Computed values

formula; space group; system; theory; result
Sc₂In₂AlN₅; No. 12; -; DFT (PBEsol); "lowest optical phonon at the zone centre (negative if imaginary) 112.0 cm⁻¹; mean electronic relative permittivity 8.726; mean lattice thermal conductivity at 300 K 6.441 W/(m K); mean lattice thermal conductivity at 300 K with a single isotope of each element 6.443 W/(m K); long-wavelength refractive index (mean over directions) 2.954"
LaGa₆; No. 123; -; hybrid DFT (HSE06); lowest optical phonon at the zone centre (negative if imaginary) -61.78 cm⁻¹
CoMn7; Fm-3m; on the lattice of CoNi7; DFT (PBEsol); lowest optical phonon at the zone centre (negative if imaginary) 139.5 cm⁻¹
Ba₂MnH₇; No. 8; on the lattice of Ba2ReH7; DFT (PBEsol); lowest optical phonon at the zone centre (negative if imaginary) 43.82 cm⁻¹